First-principles data

Compound	Symmetry	Case	Functional	Result
A15 V₃Pt	Pm3̄n, #223	Ta atom occupying a vanadium lattice site, 1 in every 24 substituted	DFT-r2SCAN	lattice parameter a 4.802 Å; mean dopant-site bond length (CN = 14) 2.826 Å; relative change in mean atomic volume 1.183 %
orthorhombic V₂W₂CN₃	Fmm2, #42	-	DFT-r2SCAN	lattice parameter a 5.487 Å; lattice parameter b 5.656 Å; unit-cell edge length c 9.743 Å